a collision-limit estimate on ωB97M(2)//PBE0-D3(BJ) run on gas-phase reaction Rh(allyl)(chd) → Rh(chd) + allyl, chd: 1,3-cyclohexadiene (remark: not checked against measurements; a structure keeps a stray imaginary mode) finished: upper bound on log10(k∞/s⁻¹) at 200 °C = -21.1, upper bound on log10(k∞/s⁻¹) at 300 °C = -13.8, upper bound on log10(k∞/s⁻¹) at 400 °C = -8.8
harmonic transition-state theory on rev-vdW-DF2 run on splitting of chemisorbed or physisorbed Al(CH3)3 into Al(CH3)2* + CH3* on aluminum-terminated θ-CuAl2(001) (remark: this method missed its lab check on barriers) finished: base-10 logarithm of the forward reaction rate constant in s⁻¹ at 200 °C = 9.7, base-10 logarithm of the forward reaction rate constant in s⁻¹ at 300 °C = 10.0, base-10 logarithm of the forward reaction rate constant in s⁻¹ at 400 °C = 10.2, log10 of the reverse rate constant in s⁻¹ at 300 °C, per site at unit coverages = 9.7, log10 of the reactive sticking probability at 300 °C = 0.0
r²SCAN run on three-coordinated Si defect (2 × Si, 1 × O neighbors) near the interface of Si(001) with a SiO2/HfO2 stack, SiO2 next to the Si, bottom interface Si(001)/SiO2, no. 4, 0.5 Å on the Si side (remark: one site in one model; the same calculation in HSE06 failed its lab check) finished: disproportionation energy U_eff for 2 D^q → D^(q+1) + D^(q−1), q = 0 = 0.87 eV
HSE06 on r²SCAN geometries run on amorphous InGaZnO4, O atom (bonded to 1 In and 2 Ga; 3.91 Å from the defect) at an O vacancy holding two H (charge 0; as two H on metals; the missing O was bonded to 2 Ga and 1 Zn; nearest metals Ga at 1.7 Å, Ga at 1.9 Å, Zn at 2.0 Å, Zn at 3.8 Å and In at 3.9 Å) (remark: such values missed their lab check; a learned potential made the glass) finished: NQCC C_Q for ¹⁷O = 5.24 MHz